| crystal | symmetry | system | method | remark | maximum change in position of a host atom [Å] |
|---|---|---|---|---|---|
| SrPd4Si2 | P42/mnm | neutral interstitial B (B_i), calculated in a cell of 28 atoms | r²SCAN | - | 0.260 |
| LaGe5 | Immm | neutral O interstitial, 24-atom cell | r²SCAN | - | 0.398 |
| Cs2RbFeF6 | Fm-3m | neutral interstitial Rb (Rb_i), calculated in a cell of 30 atoms | r²SCAN | - | 0.661 |
| MoPd12 | Im-3 | neutral interstitial Mo (Mo_i), calculated in a cell of 26 atoms | r²SCAN | - | 0.371 |
| beta1-potassium hexafluorouranate(IV) | - | neutral interstitial H (H_i), calculated in a cell of 27 atoms | GGA-PBEsol | - | 0.536 |
| Ni7Si | Fm-3m | neutral interstitial C (C_i), calculated in a cell of 32 atoms | r²SCAN | - | 0.223 |
| Al2Se5 | C2/m | neutral interstitial Al (Al_i), calculated in a cell of 35 atoms | r2SCAN+D3(BJ) | - | 1.479 |
| YMoN3 | Ama2 | neutral interstitial Y (Y_i), calculated in a cell of 30 atoms | r²SCAN | - | 0.812 |
| Ca2Mg3La | P4/mmm | neutral Mg-on-La antisite defect (Mg_La), calculated in a cell of 72 atoms | r²SCAN | - | 0.227 |
| ScInGe2O7 | C2 | neutral In interstitial, 33-atom cell | r²SCAN | - | 1.041 |
| Pd2Te3 | R-3 | neutral interstitial N (N_i), calculated in a cell of 40 atoms | r²SCAN | - | 0.337 |
| TiMn12 | C2/m | neutral vacancy on the Mn sublattice (V_Mn) (14-fold site), calculated in a cell of 26 atoms | GGA-PBEsol | - | 0.088 |
| Ba2LaRuO6 | P-1 | neutral interstitial Ba (Ba_i), calculated in a cell of 30 atoms | r²SCAN | not the ground state | 0.690 |
| Cs2RuCl2Br4 | I4/mmm | neutral interstitial H (H_i), calculated in a cell of 36 atoms | GGA-PBEsol | - | 0.199 |
| InSb2O4Br | P4/mmm | neutral interstitial H (H_i), calculated in a cell of 32 atoms | r²SCAN | - | 0.635 |
| Co8Pt | I4/mmm | neutral H interstitial, 27-atom cell | r²SCAN | - | 0.047 |
| HgCoC4N4S4 | C2 | neutral Co interstitial, 28-atom cell | r²SCAN | - | 0.691 |
| Hf8CN5 | Cm | neutral O interstitial, 28-atom cell | r²SCAN | - | 0.071 |
| AgMnTiS4 | Imma | neutral Mn interstitial, 28-atom cell | GGA-PBEsol | - | 0.379 |
| Sc2TeSe | R-3m | neutral interstitial Se (Se_i), calculated in a cell of 28 atoms | r²SCAN | - | 1.098 |
| NaCaCrH6 | F-43m | neutral vacancy on the Cr sublattice (V_Cr), calculated in a cell of 36 atoms | GGA-PBEsol | - | 2.159 |
| Rh2Al3 | P-3m1 | neutral Rh interstitial, 30-atom cell | r²SCAN | - | 0.160 |
| TaMo4N5 | Amm2 | neutral interstitial N (N_i), calculated in a cell of 50 atoms | r²SCAN | - | 0.756 |
| LuCoH3 | Cmcm | neutral vacancy on the H sublattice (V_H) (4-fold site), calculated in a cell of 30 atoms | r²SCAN | - | 0.087 |
| In9Sn2Bi | P4/mmm | neutral In-on-Sn antisite defect (In_Sn), calculated in a cell of 24 atoms | r²SCAN | doubtful: the cells may differ in a second way, such as a distortion that only some of them made, so their differences needn't come from the stated change | 0.425 |
| Ag2Al | P-62m | neutral interstitial Al (Al_i), calculated in a cell of 27 atoms | r²SCAN | - | 1.267 |
| B4PAs2Sb | Pmm2 | neutral interstitial P (P_i), calculated in a cell of 64 atoms | r²SCAN | - | 1.012 |
| Pd6AgBi | P4/mmm | neutral Ag interstitial, 32-atom cell | r²SCAN | - | 0.797 |
| GaAl3As3Sb | Pmm2 | neutral F interstitial, 32-atom cell | r²SCAN | - | 0.407 |
| SrRhAs | P63/mmc | neutral interstitial As (As_i), calculated in a cell of 24 atoms | r²SCAN | - | 0.983 |
| zinc-blende AlAs | F-43m | neutral As interstitial, 54-atom cell | r²SCAN | - | 1.796 |
| BaMgAg | I4/mmm | neutral Mg interstitial, 30-atom cell | r²SCAN | - | 2.704 |